[r²SCAN] Ir (Fm-3m), Al-Al pair (Al on Ir's site), 108-site supercell: Al–Al distance in the lowest-energy configuration found = 4.72 Å
[r²SCAN] non-crystalline InGaZnO₄ formed by cooling at 3 kelvin per picosecond, Zn atom (bonded to 4 O; to 5 O without the defect; 2.50 Å from the defect) at an O vacancy holding one H (charge +1; as H on metal; the missing O was bonded to 1 In, 1 Ga and 2 Zn; nearest metals Ga at 1.9 Å, Zn at 2.1 Å, Zn at 2.5 Å, In at 2.6 Å and Ga at 3.5 Å) (remark: such values missed their lab check; a learned potential made the glass): zinc-67 quadrupolar coupling C_Q = -29.1 MHz, asymmetry η_Q of the quadrupole coupling tensor = 0.86
[ωB97X-D3(BJ)] reactant complex of the gas-phase abstraction Ru(PhEt)(chd) + CH3 → Ru(cyclo[C(CH2CH2)CHCHCHCHCH])(chd) + CH4, doublet; PhEt: ethylbenzene, chd: 1,3-cyclohexadiene: r(C–H) of the scissile bond = 1.10 Å, Mayer bond order of the C–H bond broken in the reaction = 0.97, C–H separation for the bond created by the reaction = 4.75 Å, MBO(C–H) for the bond formed during the reaction = 0.00
[ωB97M-V//PBE0-D3(BJ)] gas-phase reaction SnH3(OtBu) → SnH2(OtBu) + H: BDE at 298 K = 309.1 kJ mol⁻¹, Δ_rG (298 K, 1 bar) = 274 kJ mol⁻¹, Δ_rG (500 K, 1 bar) = 249 kJ mol⁻¹, Δ_rG (700 K, 1 bar) = 224 kJ mol⁻¹
[LDA] TiO₂:Gd,Ta (rutile, 1 Gd_Ti + 1 Ta_Ti in 8 f.u.), lowest-energy configuration found, relaxed to zero stress, space group P1, ideal rutile axes with a ≤ b, single domain at 0 K and constant strain (remark: the same calculation in r2SCAN+rVV10 missed its lab check; the cell is polar, so this may be a frozen ferroelectric's response; undoped rutile TiO2 comes out much too soft): smallest principal component of the static permittivity tensor = 75.6, intermediate principal static dielectric constant = 97.2, largest eigenvalue of the static dielectric tensor = 115
[PBEsol] t-phase (P42/nmc) ZrO₂ with Y and Ge dopants on 6.25% and 3.12% of the cation sites and compensating vacancies on 1.56% of the O sublattice, unstressed, disorder represented by a single Zr₂₉Y₂GeO₆₃ quasirandom cell (remark: the same calculation in r2SCAN+rVV10 missed its lab check): energy relative to the polar orthorhombic Pca2_1 phase = -26.0 meV per formula unit
[transition-state theory on optB88-vdW//r2SCAN+rVV10] OH-terminated amorphous SiO₂ (4.1 OH nm⁻²), reaction O-H* + RuO4 → O-RuO3(OH)* at a full inhibitor layer of pivalic acid (bound by tBuCOOH + OH* → C5H9O2* + H2O; 2.8 per nm²), less one molecule per cell,, 1.45 nm² surface unit cell, gas-phase pressure of 10 Pa (remark: not checked against measurements; one patch of a glass that a learned potential made; the slab has a lower form; with estimated vibrations): log10 of the surface reaction rate constant relative to the adsorbed state, k in s⁻¹, T = 250 °C = -0.9
[a collision-limit estimate on PBE0-D3(BJ)] gas-phase reaction La(tBu)Cl2 → LaCl2 + tBu (remark: not checked against measurements): upper-limit estimate of log10(k_∞ / s⁻¹) at T = 200 °C = -7.0, upper-limit estimate of log10(k_∞ / s⁻¹) at T = 300 °C = -2.4, upper-limit estimate of log10(k_∞ / s⁻¹) at T = 400 °C = 0.8
[r²SCAN] non-crystalline Ga-Zn oxide of metal composition Ga:Zn = 5:1, Zn atom (bonded to 4 O; 2.92 Å from the defect) at an O vacancy (charge +2; the missing O was bonded to 1 Ga and 2 Zn; nearest metals Ga at 2.3 Å, Zn at 2.9 Å, Ga at 2.9 Å, Zn at 2.9 Å and Ga at 3.3 Å) (remark: not checked against measurements; a learned potential made the glass; without the cell's charged background, about 0.2 eV higher per unit of positive charge; with the core hole its sign may differ): Zn 1s BE shift (initial state only) vs. mean Zn BE of the defect-free film = 0.47 eV, initial-state Zn 1s core-level binding energy shift relative to the same atom in the defect-free structure = 0.38 eV
[harmonic transition-state theory on r2SCAN+rVV10//rev-vdW-DF2] the reaction Ta(CH3C(CH2)CH3)Cl4* → TaCl4* + CH3C(CH2)CH3* on Al-terminated Al3Ta(110) (remark: the same calculation in rev-vdW-DF2 missed its lab check on barriers; the program warned about an electronic state): log10 of the reverse reaction rate per site in s⁻¹ at unit coverages and 300 °C = 1.2
[PBE0-D3(BJ) on r2SCAN+rVV10 geometries] phosphosilicate glass (PSG) with P:Si = 1:8 (Si₃₂P₄O₇₄ model), one CO molecule, bottleneck geometry for a single cell: centre to nearest atom of the empty glass 2.13 Å, ring composition 9 Si, 1 P and 10 O, shortest guest–glass separation C···O 2.47 Å (remark: not checked against measurements; the glass is a bond-switching model): bottleneck energy of the easiest permeation path through the glass, relative to the permeant in vacuum = 0.72 eV, migration energy E_m (deepest site to the peak of the lowest-barrier path across the glass) = 0.96 eV
[PBE0-D3(BJ)//ωB97X-D3(BJ)] gas-phase conversion of Rh(CH₂CHCH₂)₃ to Rh(CH₂CHCH₂)₂(SiH₃) via silylation by SiH₄ with release of CH₃CHCH₂ (remark: not checked against measurements; part of the path wasn't followed, so the barrier may be higher): enthalpy barrier at 298 K with respect to the free reactants on the singlet potential energy surface = 46.3 kJ mol⁻¹
[LC-ωPBE-D3(BJ)/SMD//B3LYP-D4 with no outer waters] aqueous conversion of [Nb(SO4)(OH)3(H2O)2] (distorted octahedral, singlet, ligand bound by 1 sulfuryl O) to [NbO(SO4)(OH)(H2O)3] (pentagonal bipyramidal, singlet, ligand bound by 2 sulfuryl O), balanced by liquid water; ligand, in any protonation state: sulfate (remark: not checked against measurements): standard Gibbs free energy change at 25 °C = -2.2 kJ mol⁻¹
[scalar-relativistic r2SCAN] an isolated pair of neutral P and Hg atoms, lowest electronic state found, relative to the separate atoms (remark: not checked against measurements): interaction potential at an internuclear distance of 0.25 Å = 11086.5 eV, interaction potential at an internuclear distance of 0.3 Å = 7105.7 eV, interaction potential at an internuclear distance of 0.35 Å = 4787.9 eV, interaction potential at an internuclear distance of 0.4 Å = 3335.2 eV, interaction potential at an internuclear distance of 0.45 Å = 2371.1 eV, interaction potential at an internuclear distance of 0.5 Å = 1720.5 eV
[B2GP-PLYP-D3(BJ)//ωB97X-D3(BJ)] TaCl₂Br₂⁻ + Br dissociation channel of electron attachment to an isolated TaCl₂Br₃ molecule (remark: not checked against measurements): 0 K thermochemical threshold energy = 1.20 eV
[CCSD(T)//ωB97X-D3(BJ)] gaseous TaH2Cl3, name: trichlorodihydridotantalum (remark: not checked against measurements): IE_v = 10.69 eV, IE_ad (rearranged cation structure) = 8.47 eV, EA_vert = 1.48 eV, EA_ad = 1.83 eV, anion vertical detachment energy = 2.11 eV
[B3LYP-D4/C-PCM] first transition state in the aqueous cleavage of the Si-F bond of Si(OSiH3)3-F (a cluster model of fluorinated SiO2) by HO2⁻ (keeping its O-O bond), 3 further explicit waters, etchant at 1 mol/L, associative path; at this point: Si-O forms (remark: the vibrations don't confirm a saddle): length of the Si–F bond to the leaving group = 1.629 Å, imaginary frequency magnitude = 27 cm-1, Si-O distance (forming bond) = 2.625 Å, angle between the incoming and leaving groups at the reaction center = 178 °
[r2SCAN+rVV10] layered hexagonal Al₀.₇₅Sc₀.₂₅N doped with 8.33 cat% La, held flat, unstressed, disorder represented by a single Al₃₂Sc₁₂La₄N₄₈ quasirandom cell (remark: not checked against measurements): a-axis lattice constant = 3.490 Å, lattice constant c = 4.371 Å
[ωB97M-V//ωB97X-D3(BJ)] gas-phase fragmentation of the LaCl₂Br⁻ anion to Cl⁻ and neutral LaClBr (remark: not checked against measurements): D(0 K) = 3.24 eV
[r2SCAN molecular dynamics] clean (100)-oriented tungsten surface, one impact of a neutral 8 eV He atom, normally incident, aimed 1.46 Å from one top-layer W atom and 1.59 Å from another, substrate temperature 0 K, depths relative to the highest substrate atom, negative above it (remark: one trajectory, not a mean): depth of the incident particle at 24.5 fs = 0.12 Å, depth of the incident particle at 28 fs = -0.01 Å, depth of the incident particle at 37.1 fs = -0.99 Å, depth of the incident particle at 44.4 fs = -2.10 Å, depth of the incident particle at 47.9 fs = -2.67 Å, depth of the incident particle at 54.9 fs = -3.80 Å
[PBE0-D3(BJ)] gas-phase reaction BH2(OEt) → BH(OEt) + H: B-H bond distance to the departing ligand in the reactant complex = 1.203 Å, total Mayer-Wiberg bond order to the leaving ligand = 0.97, relaxed force constant of the cleaved bond, before cleavage = 356 N/m, Bader charge of the leaving ligand in the reactant = -0.64 e, electronic dissociation energy to unrelaxed fragments = 442 kJ mol⁻¹
[HSE06 on r2SCAN geometries] amorphous In-Ga-Zn oxide (In:Ga:Zn = 2:1:3), Ga atom (bonded to 5 O; to 4 O without the defect; 2.68 Å from the defect) at an O vacancy (charge +2; the missing O was bonded to 1 In, 1 Ga and 2 Zn; nearest metals Zn at 1.8 Å, In at 2.1 Å, Zn at 2.5 Å, Ga at 2.7 Å and Zn at 3.1 Å) (remark: such values missed their lab check; a learned potential made the glass; includes a lasting rearrangement of the glass): nuclear quadrupole coupling constant C_Q of ⁷¹Ga = 24.7 MHz
[RPBE on rescaled rev-vdW-DF2 geometries] single W_Si defect 0.4 Å beneath the Si-terminated TaSi₂(101̄2) surface (remark: the same calculation in rev-vdW-DF2 missed its lab check on pure metals): W_Si defect formation energy with chemical potentials from solid W and solid Si = 2.72 eV, seg. energy (ref. like site at depth 4.2 Å, negative favors this site) = 0.45 eV
[PBEsol + dilute-defect thermodynamics] tetragonal Pt₂Si (diplatinum silicide) (I4/mmm), 0.2 at% Si above stoichiometry (remark: the same calculation in r2SCAN missed its lab check on diffusion in compounds; a lower path may exist): effective activation energy for Si-vacancy-mediated diffusion in the basal plane at 300 °C (formation + migration) = 6.21 eV, Q_eff ⊥ c (300 °C, Pt antisite-vacancy pair, formation + migration) = 11.24 eV, Q_eff ⊥ c (300 °C, Si antisite-vacancy pair, formation + migration) = 0.86 eV
[CCSD(T)//ωB97X-D3(BJ)] TaHCl + H⁺ + 2e⁻ channel in the electron ionization of gas-phase TaH₂Cl (remark: not checked against measurements; a ground state's spin is unsure): 0 K thermochemical threshold energy = 16.82 eV
[r2SCAN+rVV10//rev-vdW-DF2] loss of one H atom from adsorbed BH₃ to the Mo(110) surface, leaving BH₂* and H*, at a fluorine precoverage of 10.7 atoms per nm², lateral cell area: 1.12 nm² (remark: not checked against measurements; the layer rearranges into a higher form than its reference, and a lower one may exist; the layer has a lower arrangement that the search missed): ΔE_rxn (species adsorbed separately) = -0.36 eV
[ωB97M-V/SMD//B3LYP-D4] the aqueous cleavage of the Si-H bond of SiH(SiH3)2-H (a cluster model of silicon) by water, 3 further explicit waters, in pure water, associative path (remark: this method missed its lab check): ΔG‡ at 25 °C (maximum rise in G from the reactants or any prior minimum) = 127.8 kJ mol⁻¹, log10 of the Eyring rate constant per bond (s⁻¹) in pure water at 25 °C = -9.6
[r²SCAN] Ir(111) (A1)/RhAl(110) (CsCl prototype) heterojunction, bottom layer first, 15 lower to 8 upper surface cells, strain at most 1.6%, close-packed rows parallel (remark: this method missed its lab check; an idealized interface): W_a for RhAl over Ir = 4.04 J/m2
[ωB97M-V//ωB97X-D3(BJ)] gaseous GeH(NCMe), name: (acetonitrile)hydridogermanium (remark: not checked against measurements): electron affinity (adiabatic, anion in loosely held pieces) = 0.91 eV
[RPBE + dilute-defect thermodynamics] Ru2Si (Pnma), Si on Ru's site, the 4c Ru site whose nearest neighbor is Si at 2.44 Å (remark: not checked against measurements): effective E_f of the defect in stoichiometric material at low T = 1.17 eV
[PBEsol] otherwise H-passivated Si(001)-(2×1) surface, band of the antisymmetric deformation of SiH3 bonded to Si (2 modes per cell) at the reacting site after the step Si2H6(g) → Si2H5* + H* (at the two atoms of one dimer (bare Si and bare Si)), A_cell = 2.4 nm² (remark: not checked against measurements; the product may have lower forms; rough, from few k-points): integrated IR absorption intensity per cell, summed over both in-plane polarisations = 91 km/mol
[r²SCAN] Cl on O's site in amorphous In-Zn oxide (In:Zn = 2:1), charge -1, as a chloride ion, with two electrons trapped near it, with Cl bonded to Zn at 2.35 Å, In at 2.47 Å, In at 2.82 Å (remark: a learned potential made the glass; in a larger cell the conduction band may take its electrons): highest harmonic frequency from a partial Hessian of the defect atoms only = 264 cm-1, q_Bader of that Cl = -0.66 e